* rhodium cadmium arsenide RhCd12As23 in P1, (312) facet: r2SCAN+rVV10 (remark: may be polar) specific surface energy 0.64 J/m2
* Cd2GeO4 in Pnma, (011) surface: r2SCAN meta-GGA (remark: perhaps lowered by a distortion) specific surface energy 0.66 J/m2
* chromium fluoride CrF3 in R-3c, (10-14) facet: r2SCAN+U specific surface energy 1.00 J/m2
* T2-MgAl2C2, (10-12) facet: r2SCAN+rVV10 specific surface energy 1.94 J/m2